Si–O bond cleavage in the low-k organosilicate cluster model Si(CH₃)₂(OH)–OSiH₃ by HF with HCl in aqueous solution, explicit solvation by 3 extra waters, 1 molar etchant in preassociated form, associative channel by LC-ωPBE-D3(BJ)/SMD//B3LYP-D4 (remark: this method missed its lab check; in ωB97M-V/SMD it lies below a neighboring minimum, so is no barrier from that side) -> Gibbs energy of the third transition state relative to the separated reactants (Si-O breaks and H transfer, 25 °C) 58.0 kJ/mol
the aqueous cleavage of the Si-N bond of Si(NH2)2F-NHSiH3 (a cluster model of silicon nitride) by OH⁻, 6 further explicit waters, etchant at 1 mol/L, associative path by PBE0-D3(BJ)/SMD//B3LYP-D4 (remark: this method missed its lab check; in ωB97M-V/SMD it lies below a neighboring minimum, so is no barrier from that side) -> Gibbs energy of the third transition state relative to the separated reactants (Si-N breaks and H transfer, 25 °C) 9.5 kJ/mol
the aqueous cleavage of the Si-N bond of Si(CH3)(NH2)2-NHSiH3 (a cluster model of SiCN) by HO2⁻ (keeping its O-O bond), 3 further explicit waters, etchant at 1 mol/L, associative path by PBE0-D3(BJ)/SMD//B3LYP-D4 (remark: this method missed its lab check; in ωB97M-V/SMD it lies below a neighboring minimum, so is no barrier from that side) -> Gibbs energy of the third transition state relative to the separated reactants (Si-N breaks, 25 °C) 66.2 kJ/mol
the aqueous cleavage of the Si-N bond of SiF3-NHSiH3 (a cluster model of silicon nitride) by HF2⁻ with NH4⁺, 3 further explicit waters, etchant at 1 mol/L, its parts already together, associative path by r2SCAN-D4/SMD//B3LYP-D4 (remark: this method missed its lab check; in ωB97M-V/SMD it lies below a neighboring minimum, so is no barrier from that side) -> Gibbs energy of the third transition state relative to the separated reactants (Si-O forms, 25 °C) -13.8 kJ/mol